First-principles data

Crystal & System & Functional & Remark & C_Q (e²qQ/h) of ⁷¹Ga [MHz] \\
\hline
amorphous phase of InGaZnO4 (270 K/ps quench) & Ga atom (bonded to 4 O at 1.80 to 1.89 Å) (the higher in coupling of 2 such), defect-free, quenched sample 8 & LAK on r2SCAN geometries & such values missed their lab check; a learned potential made the glass & -12.5 \\